Relaxed structures from a DFT study of interstitial Co at the basal ⟨a⟩ edge dislocation in Co (P63/mmc)

They can include metastable forms and reference structures, such as a clean host or a free molecule. Learned potentials proposed many of the starting structures, and made any amorphous part.

The defect in the dipole's cell (Co745, net moment 1235.7 μB), relaxed in RPBE with the first 506 atoms held:
745
Lattice="39.1538 0 0 0.0682 24.4975 2.1788 0 0 8.7151" pbc="T T T"
Co 9.427 5.296 0.511
Co 12.111 5.293 0.528
Co 4.012 5.225 0.642
Co 6.728 5.303 0.561
Co 14.832 5.261 0.603
Co 19.924 0.987 0.742
Co 38.115 0.956 0.746
Co 1.569 1.085 0.725
Co 17.309 1.12 0.718
Co 4.181 1.202 0.7
Co 14.694 1.227 0.691
Co 6.795 1.272 0.68
Co 9.428 1.291 0.673
Co 12.07 1.279 0.676
Co 25.227 4.828 0.71
Co 27.77 4.785 0.712
Co 30.311 4.782 0.713
Co 32.853 4.818 0.712
Co 22.678 4.904 0.705
Co 35.397 4.888 0.71
Co 20.113 5.01 0.694
Co 37.952 4.985 0.704
Co 1.378 5.101 0.686
Co 17.511 5.135 0.667
Co 5.88 9.446 0.857
Co 10.704 9.447 0.927
Co 8.297 9.457 0.914
Co 13.114 9.45 0.887
Co 8.098 3.301 1.234
Co 10.758 3.294 1.22
Co 2.815 3.167 1.345
Co 16.056 3.208 1.316
Co 5.452 3.277 1.287
Co 13.414 3.287 1.257
Co 21.295 2.939 1.408
Co 36.756 2.914 1.421
Co 0.197 3.033 1.391
Co 18.688 3.068 1.37
Co 26.546 6.84 1.409
Co 29.05 6.818 1.407
Co 31.555 6.834 1.409
Co 24.046 6.899 1.417
Co 34.058 6.886 1.416
Co 21.556 6.989 1.432
Co 36.555 6.968 1.428
Co 39.034 7.077 1.449
Co 21.711 11.099 1.433
Co 36.426 11.074 1.426
Co 19.091 7.109 1.463
Co 2.326 7.209 1.496
Co 16.668 7.256 1.538
Co 19.27 11.233 1.478
Co 38.873 11.199 1.466
Co 2.159 11.333 1.507
Co 16.831 11.371 1.524
Co 38.774 15.333 1.453
Co 19.377 15.364 1.459
Co 2.073 15.455 1.482
Co 4.541 15.55 1.504
Co 16.923 15.485 1.489
Co 7.018 15.61 1.521
Co 9.498 15.634 1.53
Co 11.977 15.621 1.527
Co 14.454 15.571 1.511
Co 4.726 7.351 1.606
Co 4.603 11.448 1.552
Co 7.053 11.51 1.598
Co 9.497 11.519 1.625
Co 11.937 11.513 1.614
Co 14.385 11.471 1.573
Co 7.105 7.394 1.748
Co 14.284 7.38 1.679
Co 9.499 7.357 1.81
Co 11.901 7.366 1.789
Co 8.084 5.301 2.708
Co 10.768 5.293 2.689
Co 13.466 5.29 2.739
Co 2.685 5.163 2.847
Co 16.184 5.202 2.819
Co 5.364 5.279 2.782
Co 24.104 8.946 2.848
Co 26.58 8.887 2.831
Co 29.059 8.865 2.824
Co 31.539 8.88 2.83
Co 34.017 8.931 2.846
Co 21.228 0.921 2.93
Co 0.264 1.021 2.915
Co 2.875 1.147 2.892
Co 18.617 1.054 2.909
Co 5.487 1.244 2.867
Co 16.001 1.18 2.883
Co 8.109 1.286 2.854
Co 10.75 1.288 2.852
Co 13.384 1.26 2.861
Co 26.499 4.802 2.89
Co 29.041 4.779 2.891
Co 31.582 4.795 2.891
Co 34.124 4.849 2.89
Co 23.953 4.862 2.887
Co 36.673 4.933 2.886
Co 0.084 5.042 2.875
Co 21.398 4.954 2.88
Co 18.818 5.07 2.862
Co 21.639 9.041 2.872
Co 36.488 9.019 2.867
Co 38.945 9.135 2.894
Co 19.189 9.169 2.905
Co 2.234 9.27 2.934
Co 19.297 13.301 2.887
Co 38.848 13.268 2.879
Co 2.138 13.397 2.919
Co 16.854 13.429 2.932
Co 2 17.507 2.923
Co 17 17.535 2.927
Co 4.494 17.596 2.936
Co 14.507 17.618 2.94
Co 6.996 17.656 2.944
Co 9.501 17.681 2.947
Co 12.005 17.668 2.946
Co 1.774 21.559 2.94
Co 17.234 21.588 2.938
Co 4.356 21.657 2.92
Co 6.929 21.723 2.91
Co 12.077 21.736 2.91
Co 14.652 21.68 2.919
Co 9.502 21.751 2.907
Co 16.754 9.315 2.956
Co 4.665 9.403 2.997
Co 14.325 9.43 3.032
Co 4.591 13.5 2.958
Co 14.402 13.522 2.971
Co 7.047 13.562 2.987
Co 9.499 13.581 2.998
Co 11.949 13.57 2.994
Co 9.501 9.449 3.107
Co 7.091 9.462 3.068
Co 11.908 9.45 3.091
Co 6.774 3.299 3.437
Co 9.428 3.297 3.399
Co 12.088 3.293 3.412
Co 1.503 3.099 3.549
Co 17.375 3.14 3.523
Co 4.133 3.23 3.496
Co 14.736 3.26 3.465
Co 22.59 2.884 3.6
Co 35.466 2.864 3.609
Co 19.995 3.001 3.57
Co 38.051 2.971 3.586
Co 27.798 6.824 3.586
Co 30.302 6.821 3.586
Co 22.799 6.94 3.602
Co 25.295 6.865 3.591
Co 32.807 6.855 3.591
Co 35.308 6.923 3.6
Co 20.319 7.046 3.622
Co 37.798 7.02 3.615
Co 1.109 7.141 3.646
Co 22.936 11.042 3.591
Co 35.2 11.022 3.585
Co 37.65 11.134 3.625
Co 20.49 11.164 3.634
Co 0.845 15.397 3.647
Co 3.142 19.59 3.646
Co 15.861 19.616 3.647
Co 5.689 19.667 3.643
Co 8.231 19.712 3.642
Co 10.772 19.718 3.642
Co 13.314 19.685 3.644
Co 0.411 23.512 3.613
Co 18.601 23.545 3.607
Co 3.012 23.633 3.595
Co 5.606 23.722 3.579
Co 13.402 23.739 3.573
Co 15.998 23.662 3.589
Co 8.2 23.768 3.565
Co 10.802 23.773 3.561
Co 17.873 7.18 3.671
Co 3.531 7.281 3.721
Co 0.939 11.266 3.665
Co 18.051 11.304 3.68
Co 3.38 11.396 3.708
Co 15.61 11.429 3.727
Co 18.152 15.428 3.654
Co 3.305 15.506 3.672
Co 15.69 15.533 3.68
Co 5.779 15.585 3.692
Co 8.258 15.627 3.706
Co 10.738 15.632 3.709
Co 13.216 15.601 3.699
Co 0.583 19.487 3.654
Co 18.421 19.517 3.656
Co 15.473 7.331 3.782
Co 5.828 11.487 3.755
Co 8.277 11.519 3.794
Co 10.717 11.517 3.803
Co 13.16 11.499 3.775
Co 5.916 7.396 3.861
Co 13.095 7.382 3.925
Co 8.299 7.373 3.97
Co 10.701 7.354 3.988
Co 6.728 5.302 4.919
Co 9.427 5.296 4.868
Co 12.111 5.294 4.886
Co 14.694 1.227 5.049
Co 6.795 1.272 5.037
Co 9.428 1.291 5.031
Co 12.07 1.279 5.034
Co 1.378 5.101 5.043
Co 17.511 5.135 5.024
Co 4.011 5.226 4.999
Co 14.831 5.261 4.96
Co 25.342 8.911 5.017
Co 27.82 8.871 5.004
Co 30.299 8.868 5.004
Co 32.779 8.901 5.016
Co 22.87 8.989 5.038
Co 35.254 8.971 5.035
Co 20.517 13.23 5.044
Co 37.628 13.2 5.037
Co 19.924 0.987 5.099
Co 38.115 0.956 5.104
Co 1.569 1.085 5.083
Co 17.309 1.12 5.075
Co 4.181 1.202 5.058
Co 25.227 4.828 5.067
Co 27.77 4.785 5.07
Co 30.311 4.782 5.07
Co 32.853 4.818 5.07
Co 22.678 4.904 5.063
Co 35.397 4.888 5.068
Co 20.113 5.01 5.052
Co 37.952 4.985 5.061
Co 20.412 9.102 5.065
Co 37.719 9.074 5.058
Co 1.014 9.201 5.09
Co 17.97 9.241 5.106
Co 3.45 9.34 5.14
Co 0.915 13.334 5.078
Co 18.077 13.368 5.088
Co 3.363 13.453 5.117
Co 15.628 13.481 5.131
Co 0.76 17.452 5.092
Co 18.241 17.482 5.096
Co 3.245 17.555 5.109
Co 5.744 17.63 5.119
Co 13.257 17.647 5.123
Co 15.755 17.58 5.113
Co 8.248 17.673 5.125
Co 10.753 17.679 5.126
Co 0.477 21.499 5.134
Co 18.531 21.53 5.132
Co 3.067 21.612 5.108
Co 15.941 21.639 5.106
Co 5.642 21.695 5.093
Co 8.215 21.742 5.087
Co 10.789 21.749 5.087
Co 13.364 21.713 5.092
Co 5.88 9.446 5.214
Co 15.539 9.382 5.171
Co 13.114 9.45 5.245
Co 5.819 13.536 5.153
Co 8.274 13.576 5.174
Co 10.724 13.579 5.176
Co 13.175 13.552 5.164
Co 10.704 9.447 5.285
Co 8.297 9.457 5.272
Co 5.452 3.278 5.645
Co 8.099 3.301 5.591
Co 10.759 3.294 5.577
Co 13.414 3.287 5.615
Co 0.197 3.033 5.748
Co 18.688 3.068 5.727
Co 2.815 3.167 5.703
Co 16.056 3.208 5.674
Co 6.902 23.75 5.75
Co 9.5 23.775 5.739
Co 12.103 23.761 5.744
Co 21.295 2.939 5.766
Co 36.756 2.914 5.778
Co 26.546 6.84 5.767
Co 29.05 6.818 5.765
Co 31.555 6.834 5.767
Co 24.046 6.899 5.774
Co 34.058 6.886 5.774
Co 21.556 6.989 5.789
Co 36.555 6.968 5.786
Co 19.091 7.109 5.82
Co 39.034 7.077 5.806
Co 21.711 11.099 5.791
Co 36.426 11.074 5.784
Co 19.27 11.233 5.835
Co 38.873 11.199 5.823
Co 38.774 15.333 5.81
Co 19.377 15.364 5.816
Co 2.073 15.455 5.839
Co 16.923 15.485 5.847
Co 1.865 19.542 5.828
Co 4.416 19.633 5.823
Co 17.138 19.57 5.829
Co 6.96 19.694 5.821
Co 9.501 19.72 5.82
Co 12.043 19.706 5.822
Co 14.587 19.655 5.824
Co 19.906 23.478 5.797
Co 1.712 23.575 5.783
Co 17.298 23.608 5.777
Co 4.309 23.683 5.766
Co 14.7 23.706 5.76
Co 2.326 7.209 5.854
Co 16.668 7.256 5.895
Co 2.159 11.333 5.865
Co 4.603 11.448 5.91
Co 16.831 11.371 5.882
Co 14.385 11.471 5.93
Co 4.541 15.55 5.861
Co 7.018 15.61 5.879
Co 9.498 15.634 5.888
Co 11.977 15.621 5.884
Co 14.454 15.571 5.869
Co 4.726 7.352 5.964
Co 14.284 7.38 6.036
Co 7.053 11.51 5.956
Co 9.497 11.519 5.982
Co 11.937 11.513 5.972
Co 7.105 7.393 6.106
Co 11.901 7.366 6.147
Co 9.498 7.357 6.167
Co 10.768 5.293 7.047
Co 5.364 5.28 7.14
Co 8.084 5.301 7.065
Co 13.467 5.29 7.097
Co 2.875 1.147 7.249
Co 5.487 1.244 7.225
Co 16.001 1.18 7.24
Co 8.109 1.286 7.211
Co 10.75 1.288 7.21
Co 13.385 1.26 7.218
Co 26.499 4.802 7.247
Co 29.041 4.779 7.249
Co 31.582 4.795 7.249
Co 34.124 4.849 7.248
Co 23.953 4.862 7.244
Co 36.673 4.933 7.244
Co 0.084 5.042 7.233
Co 21.398 4.954 7.237
Co 18.818 5.07 7.22
Co 2.685 5.163 7.205
Co 16.184 5.202 7.176
Co 24.104 8.946 7.205
Co 26.58 8.887 7.188
Co 29.059 8.865 7.181
Co 31.539 8.88 7.188
Co 34.017 8.931 7.204
Co 21.639 9.041 7.229
Co 36.488 9.019 7.225
Co 19.297 13.3 7.245
Co 38.848 13.268 7.237
Co 21.228 0.921 7.288
Co 0.264 1.021 7.273
Co 18.617 1.054 7.266
Co 38.945 9.135 7.252
Co 19.189 9.169 7.262
Co 2.234 9.27 7.291
Co 16.754 9.314 7.314
Co 2.138 13.397 7.276
Co 16.854 13.429 7.289
Co 4.591 13.5 7.315
Co 14.402 13.522 7.328
Co 7.047 13.562 7.345
Co 2 17.507 7.28
Co 17.001 17.535 7.285
Co 4.494 17.596 7.293
Co 14.507 17.618 7.297
Co 6.996 17.656 7.302
Co 9.501 17.681 7.305
Co 12.005 17.668 7.304
Co 1.774 21.558 7.298
Co 17.234 21.588 7.296
Co 4.356 21.658 7.278
Co 6.929 21.723 7.268
Co 12.077 21.736 7.267
Co 14.652 21.68 7.276
Co 9.502 21.751 7.265
Co 4.665 9.403 7.354
Co 14.325 9.43 7.389
Co 7.091 9.461 7.426
Co 11.908 9.45 7.449
Co 9.499 13.581 7.356
Co 11.949 13.57 7.351
Co 9.501 9.449 7.464
Co 6.773 3.299 7.794
Co 9.428 3.296 7.756
Co 12.088 3.293 7.769
Co 14.736 3.26 7.823
Co 19.995 3.001 7.927
Co 38.051 2.971 7.944
Co 1.503 3.099 7.906
Co 17.375 3.14 7.881
Co 4.133 3.23 7.853
Co 27.798 6.824 7.944
Co 30.302 6.821 7.944
Co 25.295 6.865 7.948
Co 32.807 6.855 7.948
Co 22.936 11.042 7.948
Co 35.2 11.022 7.943
Co 5.605 23.722 7.937
Co 13.402 23.739 7.93
Co 15.998 23.662 7.947
Co 8.2 23.768 7.922
Co 10.802 23.773 7.919
Co 22.59 2.884 7.958
Co 35.466 2.864 7.967
Co 22.799 6.94 7.959
Co 35.308 6.923 7.958
Co 20.319 7.046 7.98
Co 37.798 7.02 7.973
Co 1.109 7.141 8.003
Co 17.873 7.18 8.028
Co 37.65 11.134 7.982
Co 20.49 11.164 7.992
Co 0.939 11.266 8.022
Co 18.051 11.304 8.037
Co 0.845 15.397 8.005
Co 18.152 15.428 8.011
Co 3.305 15.506 8.03
Co 15.69 15.532 8.037
Co 5.779 15.585 8.049
Co 0.583 19.487 8.012
Co 18.421 19.517 8.013
Co 3.142 19.59 8.003
Co 15.861 19.616 8.005
Co 5.689 19.667 8
Co 8.231 19.712 7.999
Co 10.772 19.718 8
Co 13.314 19.685 8.001
Co 0.411 23.512 7.971
Co 18.601 23.545 7.965
Co 3.012 23.633 7.953
Co 3.531 7.281 8.078
Co 15.473 7.33 8.139
Co 3.38 11.396 8.066
Co 15.61 11.429 8.085
Co 5.828 11.487 8.112
Co 13.16 11.5 8.132
Co 8.258 15.627 8.063
Co 10.738 15.632 8.067
Co 13.216 15.601 8.056
Co 5.916 7.397 8.218
Co 8.276 11.519 8.152
Co 10.717 11.517 8.16
Co 8.298 7.372 8.327
Co 10.701 7.354 8.346
Co 13.095 7.382 8.282
Co 25.342 8.911 9.374
Co 27.82 8.871 9.362
Co 30.299 8.868 9.361
Co 32.779 8.901 9.373
Co 22.87 8.989 9.395
Co 35.254 8.971 9.392
Co 20.412 9.102 9.423
Co 37.719 9.074 9.416
Co 1.014 9.201 9.448
Co 20.517 13.23 9.401
Co 37.628 13.2 9.395
Co 0.915 13.334 9.435
Co 18.077 13.368 9.446
Co 0.76 17.452 9.449
Co 5.642 21.695 9.45
Co 8.215 21.742 9.444
Co 10.789 21.749 9.444
Co 13.364 21.713 9.449
Co 17.97 9.241 9.464
Co 3.45 9.34 9.498
Co 15.539 9.382 9.529
Co 3.363 13.453 9.475
Co 5.819 13.536 9.511
Co 15.628 13.481 9.489
Co 8.274 13.576 9.531
Co 10.724 13.579 9.534
Co 13.175 13.551 9.521
Co 18.241 17.482 9.453
Co 3.245 17.555 9.466
Co 5.744 17.63 9.477
Co 13.257 17.647 9.48
Co 15.755 17.58 9.471
Co 8.248 17.673 9.482
Co 10.753 17.679 9.484
Co 0.477 21.499 9.492
Co 18.531 21.53 9.49
Co 3.066 21.612 9.465
Co 15.941 21.639 9.463
Co 1.712 23.575 10.14
Co 17.298 23.608 10.134
Co 4.309 23.683 10.124
Co 6.902 23.75 10.108
Co 14.7 23.706 10.117
Co 9.5 23.776 10.097
Co 12.103 23.761 10.102
Co 1.865 19.542 10.185
Co 4.416 19.632 10.18
Co 17.138 19.57 10.187
Co 6.96 19.694 10.178
Co 9.501 19.72 10.178
Co 12.043 19.706 10.179
Co 14.587 19.655 10.181
Co 19.906 23.478 10.154
Co 25.117 0.785 0.748
Co 32.934 0.773 0.748
Co 22.522 0.876 0.748
Co 35.525 0.855 0.746
Co 27.724 0.721 0.757
Co 30.329 0.718 0.757
Co 29.032 2.738 1.438
Co 23.884 2.843 1.425
Co 26.46 2.769 1.433
Co 31.602 2.761 1.435
Co 34.176 2.827 1.431
Co 26.608 10.925 1.393
Co 29.065 10.9 1.389
Co 31.524 10.918 1.391
Co 24.155 10.993 1.406
Co 33.979 10.978 1.403
Co 26.661 14.997 1.369
Co 29.074 15.005 1.352
Co 31.487 14.989 1.367
Co 24.234 15.085 1.41
Co 33.914 15.069 1.407
Co 21.812 15.226 1.437
Co 36.338 15.201 1.432
Co 29.077 17.14 2.647
Co 31.446 17.049 2.712
Co 26.708 17.058 2.714
Co 24.182 13.044 2.829
Co 26.63 12.98 2.809
Co 29.07 12.963 2.794
Co 31.51 12.972 2.808
Co 33.959 13.028 2.827
Co 36.403 13.139 2.848
Co 33.823 17.147 2.816
Co 24.332 17.163 2.819
Co 26.423 0.738 2.936
Co 29.027 0.692 2.941
Co 31.63 0.73 2.936
Co 23.824 0.827 2.931
Co 34.227 0.811 2.93
Co 36.822 0.911 2.926
Co 21.74 13.164 2.853
Co 21.922 17.293 2.873
Co 36.233 17.27 2.87
Co 19.475 17.417 2.904
Co 38.68 17.387 2.9
Co 19.81 21.477 2.947
Co 38.355 21.45 2.945
Co 33.163 21.236 2.98
Co 25.007 21.25 2.981
Co 35.771 21.338 2.952
Co 22.397 21.359 2.954
Co 27.693 21.191 3.088
Co 30.477 21.185 3.089
Co 27.875 15.046 3.536
Co 30.273 15.042 3.536
Co 27.748 2.74 3.615
Co 30.316 2.736 3.616
Co 25.173 2.797 3.61
Co 32.888 2.786 3.614
Co 27.839 10.912 3.563
Co 30.292 10.908 3.562
Co 32.748 10.947 3.573
Co 25.384 10.958 3.575
Co 32.697 15.039 3.562
Co 25.452 15.051 3.565
Co 35.12 15.142 3.596
Co 23.029 15.162 3.6
Co 20.598 15.295 3.628
Co 37.552 15.267 3.622
Co 26.421 23.243 3.608
Co 29.09 23.194 3.607
Co 31.756 23.234 3.608
Co 23.806 23.319 3.618
Co 34.37 23.301 3.618
Co 21.202 23.428 3.615
Co 36.97 23.403 3.618
Co 26.11 19.188 3.683
Co 32.053 19.176 3.68
Co 23.497 19.287 3.662
Co 34.664 19.269 3.659
Co 20.944 19.401 3.653
Co 37.216 19.376 3.652
Co 29.075 19.26 3.759
Co 27.896 17.19 4.872
Co 30.258 17.187 4.871
Co 25.401 13.007 4.994
Co 27.848 12.96 4.968
Co 30.291 12.955 4.968
Co 32.74 12.995 4.992
Co 22.957 13.103 5.017
Co 35.185 13.082 5.014
Co 25.517 17.113 4.953
Co 32.637 17.1 4.951
Co 23.118 17.219 5.024
Co 35.037 17.199 5.021
Co 27.732 0.693 5.125
Co 30.321 0.689 5.125
Co 25.136 0.763 5.121
Co 32.915 0.752 5.121
Co 35.515 0.847 5.111
Co 22.532 0.868 5.113
Co 37.459 17.327 5.064
Co 20.697 17.355 5.068
Co 23.682 21.322 5.141
Co 26.3 21.285 5.148
Co 31.872 21.277 5.147
Co 34.488 21.305 5.14
Co 21.097 21.42 5.126
Co 37.072 21.397 5.126
Co 29.086 21.272 5.212
Co 26.612 10.928 5.744
Co 29.065 10.903 5.737
Co 31.52 10.921 5.742
Co 26.67 15.025 5.709
Co 29.074 15.015 5.688
Co 31.478 15.016 5.707
Co 29.032 2.73 5.792
Co 23.887 2.836 5.781
Co 26.465 2.761 5.787
Co 31.597 2.754 5.79
Co 34.172 2.821 5.787
Co 24.158 10.995 5.761
Co 33.976 10.98 5.758
Co 24.242 15.104 5.759
Co 33.907 15.088 5.755
Co 21.814 15.228 5.795
Co 36.337 15.203 5.79
Co 22.158 19.343 5.845
Co 36.003 19.32 5.842
Co 38.498 19.429 5.835
Co 19.661 19.458 5.837
Co 27.737 23.177 5.807
Co 30.441 23.173 5.807
Co 25.097 23.266 5.814
Co 33.08 23.253 5.814
Co 22.498 23.37 5.803
Co 35.68 23.351 5.803
Co 38.273 23.462 5.796
Co 24.579 19.211 5.866
Co 26.881 19.165 5.947
Co 31.282 19.159 5.944
Co 33.583 19.195 5.862
Co 29.082 19.103 6.178
Co 29.07 12.942 7.138
Co 29.076 16.937 7.105
Co 26.705 17.003 7.097
Co 31.449 16.996 7.095
Co 24.176 13.042 7.182
Co 26.622 12.962 7.154
Co 31.518 12.954 7.152
Co 33.966 13.026 7.179
Co 36.406 13.139 7.205
Co 21.738 13.165 7.21
Co 24.329 17.14 7.173
Co 33.826 17.124 7.17
Co 21.921 17.291 7.231
Co 36.234 17.267 7.227
Co 26.427 0.726 7.29
Co 29.027 0.685 7.293
Co 31.625 0.717 7.29
Co 23.825 0.815 7.285
Co 34.225 0.798 7.285
Co 36.821 0.906 7.282
Co 19.475 17.417 7.263
Co 38.68 17.388 7.259
Co 33.087 21.148 7.348
Co 25.082 21.163 7.349
Co 22.418 21.339 7.319
Co 35.749 21.318 7.317
Co 38.35 21.447 7.306
Co 19.814 21.474 7.308
Co 27.762 21.047 7.4
Co 30.407 21.042 7.399
Co 27.838 10.908 7.922
Co 30.293 10.904 7.921
Co 32.75 10.942 7.93
Co 25.383 10.953 7.933
Co 30.284 14.947 7.897
Co 25.448 15.024 7.918
Co 27.864 14.951 7.898
Co 32.7 15.012 7.915
Co 27.748 2.742 7.968
Co 30.315 2.738 7.969
Co 25.176 2.798 7.961
Co 32.885 2.786 7.965
Co 35.121 15.142 7.955
Co 23.029 15.163 7.96
Co 20.598 15.298 7.985
Co 37.553 15.27 7.98
Co 20.952 19.399 8.024
Co 37.208 19.373 8.022
Co 29.089 23.107 7.982
Co 31.722 23.148 7.982
Co 26.456 23.157 7.982
Co 23.829 23.278 7.976
Co 34.347 23.261 7.976
Co 21.208 23.419 7.974
Co 36.964 23.393 7.975
Co 34.632 19.249 8.062
Co 23.529 19.268 8.065
Co 26.261 19.113 8.248
Co 31.892 19.104 8.248
Co 29.079 19.06 8.471
Co 27.87 17.045 9.226
Co 30.284 17.041 9.225
Co 27.851 12.935 9.336
Co 30.288 12.931 9.335
Co 25.501 17.048 9.308
Co 32.653 17.037 9.306
Co 25.402 12.993 9.352
Co 32.738 12.982 9.35
Co 22.958 13.098 9.375
Co 35.184 13.078 9.371
Co 23.125 17.219 9.39
Co 35.03 17.199 9.387
Co 37.453 17.329 9.424
Co 20.702 17.357 9.428
Co 23.726 21.28 9.506
Co 34.443 21.263 9.505
Co 21.109 21.412 9.486
Co 37.058 21.388 9.485
Co 26.39 21.17 9.584
Co 31.779 21.161 9.584
Co 29.085 21.153 9.663
Co 38.268 23.459 10.15
Co 24.836 19.213 10.242
Co 33.325 19.2 10.239
Co 22.227 19.343 10.2
Co 35.933 19.32 10.198
Co 38.484 19.428 10.19
Co 19.675 19.458 10.192
Co 27.76 23.181 10.162
Co 30.418 23.177 10.162
Co 33.051 23.24 10.151
Co 25.126 23.253 10.151
Co 35.665 23.34 10.151
Co 22.512 23.36 10.15
Co 27.617 19.161 10.417
Co 30.542 19.155 10.418
